Calculated properties

With r2SCAN+rVV10, we obtain for C6H6N2O2 in P21/c a Bader volume averaged over C sites of 8.5 Å3, a Bader volume averaged over H sites of 4.0 Å3, a Bader volume averaged over O sites of 17.5 Å3 and a Bader volume averaged over N sites of 14.4 Å3. With DFT-r2SCAN, we obtain for orthorhombic Sc<sub>6</sub>RhIr<sub>5</sub> in No. 65 a product of resistivity and electron mean free path along the least favourable axis of 29.7 ×10⁻¹⁶ Ω m². With DFT-r2SCAN, we obtain for Ti4V2C3S3 in C2/c a Fermi-level density of states of 0.40 per eV per atom. With r2SCAN+rVV10, we obtain for monoclinic Ti<sub>2</sub>AsSe<sub>6</sub> in No. 12 a mean imaginary dielectric constant ε₂ due to interband transitions at wavelengths of 800 to 2500 nm of 16. Calculations on monoclinic HfTaNb<sub>2</sub>C<sub>4</sub> in No. 10 with DFT-r2SCAN yield a hyperbolic bandwidth of 0.00 eV and a mean imaginary dielectric constant ε₂ due to interband transitions at wavelengths of 800 to 2500 nm of 21. Calculations on anti-Th3P4-type Nd<sub>4</sub>Bi<sub>3</sub> with r2SCAN+rVV10 yield a bulk elastic modulus of 59 GPa. Calculations on tetragonal NaAg<sub>5</sub>Cl<sub>8</sub> in No. 82 with r2SCAN+rVV10 yield a N_4d(E<sub>F</sub>) of Ag in states/(eV·Ag atom) of 0.84 and a N_3p(E<sub>F</sub>) of Cl in states/(eV·Cl atom) of 0.70. With DFT-r2SCAN, we obtain for orthorhombic Cu<sub>3</sub>SeS<sub>2</sub> in No. 63 a Bader volume averaged over Cu sites of 14.1 Å3, a Bader volume averaged over Se sites of 23.1 Å3 and a Bader volume averaged over S sites of 21.2 Å3. With DFT-HSE06, we obtain for monoclinic chromium(III) metaphosphate in No. 15 a theoretical smallest direct band-gap energy E<sub>g</sub>,dir of 5.41 eV. With DFT-r2SCAN, we obtain for monoclinic RbScTi<sub>2</sub>O<sub>6</sub> in No. 15 a heat of formation of -3.17 eV atom⁻¹. With DFT-r2SCAN, we obtain for orthorhombic praseodymium ruthenium boride (PrRu₂B₂) in Fddd a stiffness coefficient c<sub>44</sub> of 44.7 GPa, a stiffness coefficient c<sub>55</sub> of 57.0 GPa and a stiffness coefficient c<sub>66</sub> of 85.2 GPa. Calculations on rhombohedral FrKAt<sub>2</sub> in No. 166 with r2SCAN+rVV10 yield a density-of-states mass of conduction electrons of 0.27 m0, an effective density of states for electrons at T = 300 K of 3.6e+18 cm^-3, a CB1–CB2 separation of 1.91 eV, a hole mass of 2.3 m0, a density of states effective mass of holes of 3.0 m0 and an effective valence band density of states (300 K) of 1.3e+20 cm^-3. With DFT-r2SCAN, we obtain for rhombohedral Nb<sub>2</sub>CrCo<sub>3</sub> in No. 166 a product of resistivity and electron mean free path along the least favourable axis of 25.2 ×10⁻¹⁶ Ω m². Calculations on monoclinic AgZn<sub>2</sub>WO<sub>6</sub> in No. 12 with DFT-r2SCAN yield a stiffness coefficient c<sub>44</sub> of 36.5 GPa, a stiffness coefficient c<sub>55</sub> of 73.0 GPa, a stiffness coefficient c<sub>66</sub> of 48.0 GPa, a stiffness coefficient c<sub>15</sub> of -73.1 GPa, a stiffness coefficient c<sub>25</sub> of -28.1 GPa and a stiffness coefficient c<sub>35</sub> of -25.8 GPa. Calculations on Ti12In3Al in P4/mmm with DFT-r2SCAN yield a volume per atom of 18.3 Å³ per atom. Calculations on orthorhombic Ca<sub>5</sub>LaAg<sub>6</sub> in No. 65 with DFT-r2SCAN yield an unscreened Drude plasma energy of 4.27 eV, a smallest eigenvalue of the unscreened plasma frequency tensor of 4.00 eV, a lowest bulk plasmon energy of 10.21 eV, a LSPR quality factor −ε′/ε″ (λ = 633 nm) of 0.16, a solar absorptance of an opaque sample of 33 % and a light transmittance τ<sub>v</sub> of a 10 nm layer of 39 %.